| formula | symmetry | functional | result |
|---|---|---|---|
| K₂AgPu₃O₁₂ | R3̄m, #166 | r2SCAN+U | per-atom electron population of the occupied K(3p) states 6.0; centroid of the occupied K 3p PDOS (E_VBM = 0) -11.74 eV; per-atom electron population of the occupied Ag(4d) states 9.9; centroid of the occupied Ag 4d PDOS (E_VBM = 0) -1.35 eV; per-atom electron population of the occupied Pu(6d) states 1.6; centroid of the occupied Pu 6d PDOS (E_VBM = 0) -3.59 eV |
| InPaSe3 | Cmcm | r2SCAN+rVV10 | per-atom electron population of the occupied In(5s) states 1.8; centroid of the occupied In 5s PDOS (E_VBM = 0) -2.61 eV; per-atom electron population of the occupied In(5p) states 1.0; per-atom electron population of the occupied Pa(6d) states 2.7; per-atom electron population of the occupied Pa(5f) states 1.6; centroid of the occupied Pa 5f PDOS (E_VBM = 0) -1.52 eV |
| CsTa₂(P₃O₁₀)(PO₄)₂ | P1̄, #2 | DFT (r2SCAN) | per-atom electron population of the occupied Cs(5p) states 6.0; centroid of the occupied Cs 5p PDOS (E_VBM = 0) -4.89 eV; per-atom electron population of the occupied Ta(5d) states 2.3; centroid of the occupied Ta 5d PDOS (E_VBM = 0) -5.26 eV; per-atom electron population of the occupied P(3p) states 1.1; centroid of the occupied P 3p PDOS (E_VBM = 0) -5.61 eV |
| Zr₄Nb₂Ga₃C₃ | C2/c, #15 | DFT (r2SCAN) | per-atom electron population of the occupied Ga(4p) states 2.2; gallium 4p band centre (filled states only, Fermi level at zero) -2.35 eV; per-atom electron population of the occupied C(2p) states 3.2; carbon 2p band centre (filled states only, Fermi level at zero) -3.68 eV |
| K3MnBrF6 | P4/mbm | r2SCAN+U | per-atom electron population of the occupied K(3p) states 6.0; centroid of the occupied K 3p PDOS (E_VBM = 0) -11.04 eV; per-atom electron population of the occupied Mn(3d) states 4.6; centroid of the occupied Mn 3d PDOS (E_VBM = 0) -4.44 eV; per-atom electron population of the occupied Br(4p) states 5.8; centroid of the occupied Br 4p PDOS (E_VBM = 0) -0.23 eV |
| Sb3O4F | P2/c | DFT (r2SCAN) | per-atom electron population of the occupied Sb(5s) states 1.5; centroid of the occupied Sb 5s PDOS (E_VBM = 0) -6.18 eV; per-atom electron population of the occupied Sb(5p) states 1.5; centroid of the occupied Sb 5p PDOS (E_VBM = 0) -3.83 eV; per-atom electron population of the occupied O(2p) states 5.0; centroid of the occupied O 2p PDOS (E_VBM = 0) -3.42 eV |
| MnPtTiO₆ | P3̄1c, #163 | r2SCAN+U | per-atom electron population of the occupied Mn(3d) states 4.8; centroid of the occupied Mn 3d PDOS (E_VBM = 0) -4.54 eV; per-atom electron population of the occupied Pt(5d) states 7.6; centroid of the occupied Pt 5d PDOS (E_VBM = 0) -4.34 eV; per-atom electron population of the occupied Ti(3d) states 1.9; centroid of the occupied Ti 3d PDOS (E_VBM = 0) -4.07 eV |
| Zr₃Fe₂In₃ | P6̄2m, #189 | DFT (r2SCAN) | per-atom electron population of the occupied In(5p) states 2.3; indium 5p band centre (filled states only, Fermi level at zero) -2.83 eV |
| NaAsF4 | P21/c | r2SCAN+rVV10 | per-atom electron population of the occupied As(4s) states 1.6; centroid of the occupied As 4s PDOS (E_VBM = 0) -6.47 eV; per-atom electron population of the occupied As(4p) states 1.3; centroid of the occupied As 4p PDOS (E_VBM = 0) -4.15 eV; per-atom electron population of the occupied F(2p) states 5.6; centroid of the occupied F 2p PDOS (E_VBM = 0) -3.34 eV |
| La₃Cu₂In₃ | P6̄2m, #189 | DFT (r2SCAN) | per-atom electron population of the occupied La(5d) states 2.3; lanthanum 5d band centre (filled states only, Fermi level at zero) -2.01 eV; per-atom electron population of the occupied La(4f) states 0.2; lanthanum 4f band centre (filled states only, Fermi level at zero) -1.39 eV; per-atom electron population of the occupied Cu(3d) states 9.7; copper 3d band centre (filled states only, Fermi level at zero) -3.31 eV |
| BiRh₃O₆ | Cmmm, #65 | DFT (r2SCAN) | per-atom electron population of the occupied Bi(6s) states 1.7; bismuth 6s band centre (filled states only, Fermi level at zero) -9.87 eV; per-atom electron population of the occupied Bi(6p) states 1.3; bismuth 6p band centre (filled states only, Fermi level at zero) -5.41 eV; per-atom electron population of the occupied Rh(4d) states 7.3; rhodium 4d band centre (filled states only, Fermi level at zero) -2.73 eV |
| Cu₂CdTe₃O₈Cl₂ | P2/c, #13 | r2SCAN+U+rVV10 | per-atom electron population of the occupied Te(5p) states 1.9; centroid of the occupied Te 5p PDOS (E_VBM = 0) -4.31 eV; per-atom electron population of the occupied Cl(3p) states 5.6; centroid of the occupied Cl 3p PDOS (E_VBM = 0) -1.70 eV; per-atom electron population of the occupied O(2p) states 5.0; centroid of the occupied O 2p PDOS (E_VBM = 0) -3.00 eV |
| thallium(I) arsenate | P6₃, #173 | DFT (r2SCAN) | per-atom electron population of the occupied Tl(6s) states 1.7; centroid of the occupied Tl 6s PDOS (E_VBM = 0) -3.10 eV; per-atom electron population of the occupied Tl(6p) states 0.7; centroid of the occupied Tl 6p PDOS (E_VBM = 0) -2.42 eV; per-atom electron population of the occupied As(4s) states 0.6; centroid of the occupied As 4s PDOS (E_VBM = 0) -8.37 eV |
| Gd₂Pd₂O₅ | P4₂/m, #84 | DFT (r2SCAN) | per-atom electron population of the occupied Gd(5d) states 1.2; centroid of the occupied Gd 5d PDOS (E_VBM = 0) -3.69 eV; per-atom electron population of the occupied Gd(4f) states 7.1; centroid of the occupied Gd 4f PDOS (E_VBM = 0) -3.46 eV; per-atom electron population of the occupied Pd(4d) states 8.6; centroid of the occupied Pd 4d PDOS (E_VBM = 0) -2.38 eV |
| CeBr₂Cl | P2₁/m, #11 | r2SCAN+U | per-atom electron population of the occupied Ce(5d) states 1.6; per-atom electron population of the occupied Ce(4f) states 1.2; centroid of the occupied Ce 4f PDOS (E_VBM = 0) -0.17 eV; per-atom electron population of the occupied Br(4p) states 5.3; centroid of the occupied Br 4p PDOS (E_VBM = 0) -2.10 eV; per-atom electron population of the occupied Cl(3p) states 5.4 |
| Eu₆OsO₁₂ | R3̄, #148 | DFT (r2SCAN) | per-atom electron population of the occupied Eu(5d) states 1.1; europium 5d band centre (filled states only, Fermi level at zero) -3.43 eV; per-atom electron population of the occupied Eu(4f) states 6.2; europium 4f band centre (filled states only, Fermi level at zero) -1.21 eV; per-atom electron population of the occupied Os(5d) states 5.0; osmium 5d band centre (filled states only, Fermi level at zero) -5.35 eV |